r²SCAN+rVV10 on rev-vdW-DF2 geometries run on bare RuAl(110), ordered monolayer of the amine C4H11N (R-NH2 → RNH2*, R = butyl), 3.99 molecules per nm², 1 per cell (remark: not checked against measurements; r2SCAN+rVV10's magnetism here may be an artefact) finished: grafting energy per molecule from the vapour onto the ungrafted surface (favourable when negative) = -1.39 eV, bare-substrate work function = 4.81 eV
rev-vdW-DF2 run on pristine Co(0001), ordered monolayer of the phosphonic acid C12H24F3O3P (R-PO(OH)2 → RPO3H* + ½ H2, R = 12,12,12-trifluorododecyl), coverage 3.17 molecules nm⁻², 1 per surface cell (remark: not checked against measurements) finished: grafting energy per molecule from the vapour onto the ungrafted surface (favourable when negative) = -2.54 eV, reaction energy per unit area relative to the uncoated surface and gas-phase molecules (negative = favorable) = -8.1 eV/nm², bare-substrate work function = 5.22 eV
optB88-vdW on rev-vdW-DF2 geometries run on clean rutile SnO₂(110) slab, ordered monolayer of the carboxylic acid C19H38O2 (R-COOH → RCOO* + H*, R = octadecyl, H* on a surface anion), coverage 3.11 molecules nm⁻², 2 per surface cell (remark: not checked against measurements; sensitive to the slab's thickness) finished: grafting energy per molecule from the vapour onto the ungrafted surface (favourable when negative) = -4.49 eV
r²SCAN+rVV10 on rev-vdW-DF2 geometries run on pristine Ni(111), ordered monolayer of the phosphonic acid C11H25O3P (R-PO(OH)2 → RPO3H* + ½ H2, R = undecyl), coverage 4.81 molecules nm⁻², 1 per surface cell (remark: not checked against measurements) finished: grafting energy per molecule from the vapour onto the ungrafted surface (favourable when negative) = -2.72 eV, bare-substrate work function = 5.02 eV